Simulation summary

amorphous multicomponent oxide with In, Ga and Zn cations in a mole ratio of 4:1:1, O atom (bonded to 3 In; 2.56 Å from the defect) at interstitial H (charge -1; as a hydroxyl; nearest metals In at 2.4 Å, In at 2.5 Å, In at 2.8 Å, In at 2.9 Å and In at 2.9 Å); r²SCAN (remark: not checked against measurements; a learned potential made the glass; it may ionize in a larger cell; metals trap two of the electrons, and in HSE06 such forms are almost never as stable as charge +1; includes a lasting rearrangement of the glass; without the cell's charged background, about 0.2 eV higher per unit of positive charge; with the core hole its sign may differ); O 1s BE shift (initial state only) vs. mean O BE of the defect-free film 0.02 eV; initial-state O 1s core-level shift (CLS) from the same atom's binding energy in the pristine structure -0.04 eV